DFT results

| crystal | symmetry | system | functional | formation energy [eV] |
|---|---|---|---|---|
| HfVO3 | R-3 | neutral O vacancy, O-rich | r²SCAN+U | 6.80 |
| SnRa$_{3}$Si$_{3}$Se | Pnma | neutral point defect V$_{Se}$, selenium chemical potential at its upper limit | r²SCAN+rVV10 | 4.74 |
| La3V2O7 | C2/m | neutral O vacancy, O-rich | r2SCAN meta-GGA | 5.71 |
| Cd$_{3}$MgY$_{2}$As$_{2}$Se$_{4}$ | Cm | neutral point defect V$_{Se}$, selenium chemical potential at its upper limit | r²SCAN+rVV10 | 2.91 |